DFT results

Within rev-vdW-DF2//r²SCAN+rVV10, the reaction O-Cu(dmap)* + N2H4 → O-Cu(NHNH2)* + Hdmap (co-reactant's ligand exchange; following O-H* + Cu(dmap)2 → O-Cu(dmap)* + Hdmap; the grafted Cu is bonded to one O and one OH of the surface; dmap = 1-dimethylamino-2-propoxo) on α-cristobalite SiO2(101) with 4.9 single silanols per nm² (1.63 nm² cell) (remark: not checked against measurements; the reference surface relaxed to a lower form) is found to have an adsorption energy before reaction, E(adsorbed) − E(separated) of -0.89 eV, an energy of reaction between isolated reactants and isolated products of 0.67 eV, a ΔE_rxn from the separated reactants to the separated products, at the most favourable site found of 0.34 eV, a product-complex energy relative to the separated reactants (products adsorbed, not yet desorbed) of -0.32 eV and an E_des of the gaseous product of 0.98 eV.
Within rev-vdW-DF2//r²SCAN+rVV10, the reaction Ge-H* + Hf(NEtMe)4 → Ge-NEtMe* + HfH(NEtMe)3 (ligand's swap with surface hydrogen) on Ge(100)-(2×1) with H-Ge-Ge-H surface dimers (slab model with a 1.28 nm² lateral cell) (remark: not checked against measurements) is found to have an adsorption energy before reaction, E(adsorbed) − E(separated) of -0.76 eV, an energy of reaction between isolated reactants and isolated products of 0.75 eV, a product-complex energy relative to the separated reactants (products adsorbed, not yet desorbed) of 0.00 eV and an E_des of the gaseous product of 0.76 eV.